Computed values

With PBEsol, we obtain for a single Pt adatom on Ru(0001) (remark: the same calculation in r2SCAN+rVV10 missed its lab check on barriers) a hopping diffusion barrier in the easiest direction of 0.274 eV.
Calculations on a lone molybdenum atom on copper (111) carrying 25% of a monolayer of nitrogen with r²SCAN+rVV10 (remark: not checked against measurements; the adatom is metastable, as it's lower once it enters or rearranges the surface; it may sink or react before it hops; the added element's arrangement is assumed) yield a hopping diffusion barrier in the easiest direction of 2.083 eV.
With PBEsol, we obtain for a single O adatom on bare α-Al2O3(0001) (remark: the same calculation in r2SCAN+rVV10 missed its lab check on barriers) a hopping diffusion barrier in the easiest direction of 1.372 eV.
With r²SCAN+rVV10, we obtain for a single Rh adatom on the Ta(100) surface (remark: this method missed its lab check on barriers; the program warned about an electronic state) a hopping diffusion barrier in the easiest direction of 1.920 eV.
Calculations on a single Cu adatom on Mo(110) with Ni in a quarter of its top layer with RPBE (remark: not checked against measurements; the added element's arrangement is assumed) yield a hopping diffusion barrier in the easiest direction of 0.387 eV.
With r²SCAN+rVV10, we obtain for a single Ir adatom on a bilayer of Rh adopting the in-plane lattice of Ir(111) (remark: not checked against measurements; the program warned about an electronic state; functionals disagree on its spin; the slab's magnetism may be an artefact; the added element's arrangement is assumed) a hopping diffusion barrier in the easiest direction of 0.290 eV.
Calculations on one Ir adatom on strained Co(0001) (ε$_{xx}$ = ε$_{yy}$ = +1.5%) with r²SCAN+rVV10 (remark: not checked against measurements) yield a hopping diffusion barrier in the easiest direction of 0.064 eV.
With HSE06//r²SCAN+rVV10, we obtain for a single Ru adatom on bare wurtzite ZnO(10-10) (remark: the same calculation in r2SCAN+rVV10 missed its lab check on barriers; the adatom is metastable, as it's lower once it enters or rearranges the surface; it may sink or react before it hops; functionals disagree on its spin) a hopping diffusion barrier in the easiest direction of 0.157 eV and a hopping diffusion barrier in the second easiest direction of 0.841 eV.
With r²SCAN+rVV10, we obtain for a single W adatom on one layer of pseudomorphic Pd on W(110) (remark: not checked against measurements; the added element's arrangement is assumed) a hopping diffusion barrier in the easiest direction of 0.720 eV and a barrier for exchange with a surface atom of 0.310 eV.
Calculations on a single C adatom on clean AlN(10$\bar{1}$0) with rev-vdW-DF2 (remark: the same calculation in r2SCAN+rVV10 missed its lab check on barriers; the program warned about an electronic state) yield a hopping diffusion barrier in the easiest direction of 2.040 eV and a hopping diffusion barrier in the second easiest direction of 2.476 eV.
Calculations on a single Mo adatom on monolayer MoS2 under 3% of biaxial tension with PBEsol (remark: the same calculation in r2SCAN+rVV10 missed its lab check on barriers; assumes that the spin changes freely along the path) yield a hopping diffusion barrier in the easiest direction of 1.988 eV.
With PBEsol, we obtain for a single Ag adatom on the Ti(0001) surface (remark: the same calculation in r2SCAN+rVV10 missed its lab check on barriers; the program warned about an electronic state) a hopping diffusion barrier in the easiest direction of 0.044 eV.
Calculations on a single Mo adatom on the Hf(0001) surface with r²SCAN+rVV10 (remark: this method missed its lab check on barriers; functionals disagree on its spin; the slab's magnetism may be an artefact) yield a hopping diffusion barrier in the easiest direction of 0.069 eV.
With rev-vdW-DF2, we obtain for a single zinc atom supported on bare m-ZrO$_{2}$($\bar{1}$11) (remark: the same calculation in r2SCAN+rVV10 missed its lab check on barriers) a hopping diffusion barrier in the easiest direction of 0.075 eV and a hopping diffusion barrier in the second easiest direction of 0.103 eV.
With r²SCAN+rVV10, we obtain for a single O adatom on the Al(111) surface (remark: this method missed its lab check on barriers) a hopping diffusion barrier in the easiest direction of 0.890 eV.
With PBEsol, we obtain for a single Mo adatom on one pseudomorphic layer of Ru grown on Rh(111) (remark: not checked against measurements; the added element's arrangement is assumed) a hopping diffusion barrier in the easiest direction of 0.504 eV.
With RPBE, we obtain for a single Ru adatom on bare Ti-terminated TiN(111) (remark: the same calculation in r2SCAN+rVV10 missed its lab check on barriers; the program warned about an electronic state; the slab's magnetism may be an artefact) a hopping diffusion barrier in the easiest direction of 0.243 eV.